Simulation summary

We ran GGA-PBE on hexagonal CoTe (cobalt(II) telluride) (P6₃/mmc) (-1.5% biaxial strain in the (0001) plane) and found that its DOS at the Fermi level is 0.815 states/eV per atom, its elastic strain energy is 5.258 meV per atom and its ⟨σ∥⟩ (tension positive) is -3.296 GPa.

We ran MACE-MPA-0 (machine-learned potential) on monoclinic Ag₅CuSn₂ (Pm) (+1% uniaxial strain along [001]) and found that its atomic volume is 18.7 Å^3/atom.

We ran GFN1-xTB (tight binding) on ZrPtS2Se2 (Pm) (remark: doubtful: it relaxed to a cell whose proportions differ from the given one's by over 8%) and found that its hole effective mass (harmonic mean over directions) is 0.537 m_e, its Hill shear modulus is 17.76 GPa, its polycrystalline Young's modulus (Hill) is 47.96 GPa and its Hill-averaged Poisson ratio is 0.350.

We ran DFT-LDA on tetragonal CuSnO₂ (P4mm) (remark: doubtful: it relaxed to a cell whose proportions differ from the given one's by over 8%) and found that its enthalpy of formation is -1.00 eV/atom.

When rhombohedral Mo₃Zr₂N₅ (R3̄m) is calculated with MACE-MPA-0 (machine-learned potential), the bulk modulus is 235 GPa.

We ran PBE0@PBE on orthorhombic SnGeSi₂O₈ (Pmmm) (+0.75% shear strain between [100] and [001]) and found that its computed lowest direct bandgap is 4.403 eV.

We ran LAK on NbWO5 (Amm2) (remark: doubtful: it includes the strain energy of another functional's geometry) and found that its enthalpy of formation is -2.61 eV/atom.

We ran GGA-PBEsol on rhombohedral Tl₃SbS₃ (R3m) (+2.25% uniaxial strain along [11-20]) and found that its lowest ω_opt(Γ) (< 0 if imaginary) is 30.19 cm^-1.